First-principles data

CeCo(PO4)2 in C2/m was studied in r2SCAN+U, where its density of states effective mass for electrons equals 32 m_0, its CB effective density of states at 300 K equals 4.5e+21 cm⁻³, its energy of the next same-spin conduction band above the lowest conduction band equals 0.00 eV, its hole effective mass mh* equals 9.0 m_0, its density-of-states mass md* for holes equals 9.1 m_0 and its effective density of states for holes at T = 300 K equals 6.9e+20 cm⁻³.

orthorhombic Tl2PdSe2 in Pbam was studied in r2SCAN+rVV10, where its stiffness coefficient c44 equals 18.7 GPa, its stiffness coefficient c55 equals 7.7 GPa and its stiffness coefficient c66 equals 10.3 GPa.

orthorhombic ScCuAu2 in Pmmn was studied in DFT (r2SCAN), where its Fermi-level DOS including spin-orbit effects equals 0.42 per eV per atom.

Within DFT (r2SCAN), rhombohedral PdPt2Sn4 in R-3m is found to have an ε″ (interband, 3 eV) of 16 and an ε″ (interband, 5 eV) of 7.7.